Calculations on Ir(CH2CHCH2)2(CH2CHCH)* on Ir(211) with rev-vdW-DF2 (remark: some starts fell apart, so it may be short-lived) yield a shortest bond from adsorbate Ir to surface Ir of 2.64 Å, a shortest C–Ir bond length between adsorbate and surface of 2.10 Å, a maximum Ir–C bond distance in the adsorbate of 2.15 Å and a length of the longest C-C bond within the adsorbed species of 1.49 Å.